Simulation summary

PBEsol on HSE06 geometries predicts that a regular Si-Si bond with added H (charge +1; 0.1 Å into the Si from the interface; nearest its centre are Si at 1.7 Å, Si at 2.0 Å and O at 2.1 Å) in a stack of SiO2 on Si(001) (remark: atoms' shifts narrowly missed their lab check; one small model of the interface; the passivant doesn't stay bonded at the defect; the named bond stays whole, and another breaks) has a change in initial-state Si 2p binding energy caused by the defect at one atom 3.6 Å from its centre of 0.38 eV, a change in initial-state Si 2p binding energy caused by the defect at one atom 3.8 Å from its centre of 0.96 eV, a change in initial-state Si 2p binding energy caused by the defect at one atom 3.9 Å from its centre of 0.30 eV, a change in initial-state Si 2p binding energy caused by the defect at one atom 4.6 Å from its centre of 0.28 eV, a change in initial-state Si 2p binding energy caused by the defect at one atom 4.8 Å from its centre of 0.25 eV and a change in initial-state Si 2p binding energy caused by the defect at one atom 5.0 Å from its centre of 0.49 eV.